First-principles data

Compound	System	Method	Remark	log10(uptake rate on bare Si / uptake rate on HfO2) at 500 °C (lower bound)	log10(uptake rate on bare Si / uptake rate on HfO2) at 600 °C (lower bound)	Upper limit at 500 °C of log10(uptake rate on bare Si / uptake rate on HfO2)	Upper limit at 600 °C of log10(uptake rate on bare Si / uptake rate on HfO2)
bare (100) face of silicon (asymmetric dimers, p(2×2) periodicity) versus noncrystalline HfO2 carrying 6.7 OH groups per square nanometre	initial uptake of Si2H6 with no inhibitor, precursor partial pressure 10 Pa	transition-state theory on r2SCAN+rVV10 (no better than guessing on published processes)	this method missed its lab check on sticking probabilities; first steps on ideal surfaces, not a film's selectivity; one patch of a glass that a learned potential made; the limits are for a further step that takes 1 s or no time; this approach missed its lab check on selectivity	2.9	1.9	4.2	3.7